Calculations on hexagonal ZnRuZr (P6̄2m) with SCAN+rVV10 yield a density of states within about 0.2 eV of the Fermi energy of 0.674 states/eV per atom. With HISS, we obtain for YZrIn (I4mm) a density of states within about 0.2 eV of the Fermi energy of 0.542 states/eV per atom and an average electron speed at the Fermi level of 4.870 10⁵ m/s. With rev-vdW-DF2, we obtain for hexagonal HfTa₂B₆ (P6/mmm) (at the lattice parameters of Ta₂NbB₆) a density of states within about 0.2 eV of the Fermi energy of 0.254 states/eV per atom. Calculations on Ti3Ir2Pt (P4/mmm) (+1.2% biaxial strain in the (001) plane) with HISS+SOC yield a density of states within about 0.2 eV of the Fermi energy of 0.538 states/eV per atom and a ⟨σ_∥⟩ (tension positive) of 5.419 GPa.